According to r²SCAN, Co7GeSi6 (space group P4/mmm) (remark: doubtful: it includes the strain energy of another functional's geometry) has an E_f of -0.3 eV atom⁻¹. At the r²SCAN level, Ni6SiV (space group P4/mmm) (+0.8% uniaxial strain along [100]) shows a unit-cell edge length c of 6.935 Å, a mass density of 8.380 g/cc, an average nearest-neighbor distance of 2.457 Å, a minimum first-shell coordination distance d_min of Si of 2.453 Å, a largest Si–ligand distance in the first coordination shell of 2.482 Å and a mean ε_trans of -0.278 %.